We ran r2SCAN+rVV10 on Y4BiSbSe2 (P2/m, monoclinic) and found that its plasma frequency is 3.92 eV, its square root of the mean-square Fermi velocity is 6.37 ×10⁵ m/s, its ρλ is 21.4 ×10⁻¹⁶ Ω m², its minimum plasma energy ħω_p is 3.88 eV, its largest principal plasma frequency is 3.99 eV and its ρ × λ (best axis) is 20.9 ×10⁻¹⁶ Ω m². When NaSrMg2F7 (Imma) is calculated with r2SCAN, the minimum Mg–F interatomic distance is 1.99 Å, the minimum Na–F interatomic distance is 2.17 Å and the minimum Sr–F interatomic distance is 2.34 Å. We ran r2SCAN on La2HfPt4Si3 (P-4m2, tetragonal) and found that its reflectivity (450 nm) is 43 %, its reflectivity (550 nm) is 39 %, its reflectivity (633 nm) is 46 % and its reflectivity (650 nm) is 45 %. When BaPdIn3 (I4mm, tetragonal) is calculated with r2SCAN, the Vzz at the Ba nucleus is 5.12 ×10²¹ V/m², the EFG asymmetry parameter η at the Ba site is 0.00, the Ba NQCC (absolute value) is 29.2 MHz, the highest NQR transition frequency for Ba is 14.6 MHz, the Vzz at the Pd nucleus is -0.82 ×10²¹ V/m² and the EFG asymmetry parameter η at the Pd site is 0.00. We ran r2SCAN+rVV10 on TaPdSe5 (Cmcm, orthorhombic) and found that its Pd 4d PDOS at EF (states/eV/Pd atom) is 0.12, its Ta 5d PDOS at EF (states/eV/Ta atom) is 0.077 and its Se 4p PDOS at EF (states/eV/Se atom) is 0.24. We ran r2SCAN+U on AlCrTiO6 (P4_2nm, tetragonal) and found that its Al 3p electron count per atom (filled states) is 0.6, its Al 3p-band center vs. EF (occupied states) is -4.81 eV, its Cr 3d electron count per atom (filled states) is 3.9, its Cr 3d-band center vs. EF (occupied states) is -4.07 eV, its Ti 3d electron count per atom (filled states) is 1.8 and its Ti 3d-band center vs. EF (occupied states) is -3.98 eV. When CuMg5Cl12 (C2/m, monoclinic) is calculated with r2SCAN+U+rVV10, the average atomic basin volume of copper from Bader analysis is 10.5 Å³, the average atomic basin volume of magnesium from Bader analysis is 5.4 Å³ and the average atomic basin volume of chlorine from Bader analysis is 29.6 Å³. We ran r2SCAN on MgAu6In (Amm2, orthorhombic) and found that its first-neighbor distance r(Au–Au) is 2.88 Å, its minimum Au–In interatomic distance is 2.91 Å and its minimum Mg–Au interatomic distance is 2.91 Å.